When CaMgAuSi<sub>2</sub> (No. 119) (on the lattice of SrMgAuSi2) is calculated with r²SCAN, the bulk modulus B is 62 GPa. When MgNi<sub>2</sub>Al (No. 123) is calculated with PBEsol, the bulk modulus B is 122 GPa. When BAl<sub>4</sub>AsSb<sub>4</sub> (No. 44) is calculated with PET-OMAD-S (machine-learned potential), the bulk modulus B is 57 GPa. When CuNi<sub>7</sub>Sn<sub>8</sub> (No. 164) is calculated with SevenNet-0 (machine-learned potential), the bulk modulus B is 103 GPa.